Computed values

IrPdCuGa (F-43m) was studied in HSE06, where its DOS near E_F (about ±0.2 eV) equals 0.246 states/eV per atom, its ⟨v_F⟩ equals 7.755 10⁵ m/s, its VRH shear modulus G equals 75.95 GPa, its VRH Young's modulus equals 203.0 GPa, its C11 equals 268.7 GPa and its C12 equals 176.2 GPa.